Calculated properties

Formula; Symmetry; System; Method; Remark; Result
TiAl3 (titanium trialuminide); I4/mmm; diffusion of interstitial Ar, in its equilibrium configuration Ar kicks out a host Al atom and occupies its site; PBEsol on rescaled r2SCAN geometries; "not checked against measurements; the lowest interstitial has a host atom off its site, which may take a high barrier to reach; in the undisturbed crystal it would dissolve less, bind to vacancies much more strongly and perhaps move faster; reaching this path from the most stable site may cost more"; "energy barrier to diffusion parallel to the (001) plane uncorrected for zero-point vibrations 1.05 eV; activation energy for migration in the (001) plane including r2SCAN zero-point energy 1.06 eV"
HfB2 (hafnium diboride); P6/mmm; diffusion of interstitial C; RPBE on rescaled r2SCAN geometries; not checked against measurements; "energy barrier to diffusion parallel to the (001) plane uncorrected for zero-point vibrations 1.29 eV; activation energy for migration in the (001) plane including r2SCAN zero-point energy 1.24 eV"
Hf; P63/mmc; B migration by the interstitial mechanism; DFT (r2SCAN); this method missed its lab check on diffusivities; "energy barrier to diffusion parallel to the (001) plane uncorrected for zero-point vibrations 2.16 eV; energy barrier to diffusion parallel to the (001) plane including zero-point vibrational energy 2.12 eV"
TiB2 (titanium diboride); P6/mmm; diffusion of interstitial F; PBEsol on rescaled r2SCAN geometries; not checked against measurements; "energy barrier to diffusion parallel to the (001) plane uncorrected for zero-point vibrations 1.24 eV; activation energy for migration in the (001) plane including r2SCAN zero-point energy 1.21 eV"